Q: What does rev-vdW-DF2 give for MoO₂Cl₂(ads) → MoO₂Cl(ads) + Cl(ads) on hexagonal MoSi₂(101̄1) (Si termination)?
A: The molybdenum-chlorine distance in the activated complex (bond being broken) is 3.11 Å, the transition-state imaginary-mode wavenumber with immobile slab atoms, sign dropped is 39 cm⁻¹, the Q_ads^TS (Bader, net) is -2.59 e and the ZPVE correction to the forward barrier height is -0.01 eV.

Q: What does rev-vdW-DF2 give for the reaction Mo((CH3)3CN)2Cl2* → Mo((CH3)3CN)2Cl* + Cl* on Mo(110) (remark: it probably has a faster way to split; an earlier saddle may be higher)?
A: The molybdenum-chlorine distance in the activated complex (bond being broken) is 3.83 Å, the transition-state imaginary-mode wavenumber with immobile slab atoms, sign dropped is 37 cm⁻¹, the Q_ads^TS (Bader, net) is -2.32 e and the ZPVE correction to the forward barrier height is -0.05 eV.

Task: estimate the rev-vdW-DF2 result for the reaction MoO(NH3)Cl2* → MoO(NH3)Cl* + Cl* on Mo/N-terminated β-Mo2N(001).
Answer: molybdenum-chlorine distance in the activated complex (bond being broken) 3.35 Å, transition-state imaginary-mode wavenumber with immobile slab atoms, sign dropped 41 cm⁻¹, Q_ads^TS (Bader, net) -1.07 e and ZPVE correction to the forward barrier height -0.01 eV